At the DFT (r2SCAN) level, a neutral phosphorus-on-iodine antisite in rhombohedral Ba<sub>2</sub>PI [R-3m] (28-atom cell, μ<sub>i</sub> = μ<sub>i</sub>(pure element)) shows a defect formation energy of 4.31 eV.
At the DFT-PBEsol level, a neutral chromium vacancy (site 4 of 4) in monoclinic KCr<sub>3</sub>S<sub>5</sub> [C2/m] (36-atom cell, μ<sub>i</sub> = μ<sub>i</sub>(pure element)) (remark: not the ground state) shows a defect formation energy of 2.46 eV.
At the PET-OMat-S (machine-learned potential) level, a neutral aluminum-on-phosphorus antisite (site 2 of 3) in orthorhombic InAlB<sub>2</sub>P<sub>4</sub> [Pmm2] (32-atom cell, μ<sub>i</sub> = μ<sub>i</sub>(pure element)) shows a defect formation energy of 1.09 eV.
At the MS-PBEl level, a neutral oxygen vacancy in trigonal Mn<sub>2</sub>ZnO<sub>6</sub> [P-31m] (27-atom cell, μ<sub>i</sub> = μ<sub>i</sub>(pure element)) (remark: doubtful: it includes the strain energy of another functional's geometry) shows a defect formation energy of 0.12 eV.
At the MACE-MPA-0 (machine-learned potential) level, neutral hydrogen at an interstitial site in rhombohedral Zr<sub>4</sub>C<sub>2</sub>NO [R-3m] (32-atom cell, μ<sub>i</sub> = μ<sub>i</sub>(pure element)) shows a defect formation energy of 0.64 eV.
According to DFT (r2SCAN), a neutral O vacancy (site 2 of 4) in TaNbO4 [I41] (24-atom cell, from the pure elements) has a defect formation energy of 5.80 eV.
At the PET-OMat-S (machine-learned potential) level, a neutral silicon vacancy (11-fold site) in trigonal Fe<sub>2</sub>Si<sub>3</sub> [P-3m1] (supercell size: 30 atoms, chemical potential limit: Si-rich) shows a defect formation energy of 2.55 eV.
According to DFT-PBEsol, a neutral magnesium-on-aluminum antisite (site 1 of 2) in tetragonal MgHf<sub>12</sub>Al<sub>3</sub> [P4/mmm] (32-atom cell, μ<sub>i</sub> = μ<sub>i</sub>(pure element)) has a defect formation energy of 1.21 eV.